DFT results

A surface O atom (bonded to 3 Zn, and to Mg of the adsorbate; 1.4 Å below the adsorbate-free surface's top heavy atom) beside the adsorbed product of the step O-H* + MgCp2 → O-Mg(C5H5)* + CpH on hydroxylated wurtzite ZnO(10-10), with 3.0 terminal OH, 3.0 bridging OH and 3.0 H2O per nm² (coverage 0.75 per nm²) was studied in r2SCAN+rVV10 (remark: the product may have lower forms), where its shortest bond length O-Zn equals 1.96 Å, its longest bond length O-Zn equals 1.98 Å and its bond length O-Mg (to the adsorbate) equals 2.09 Å.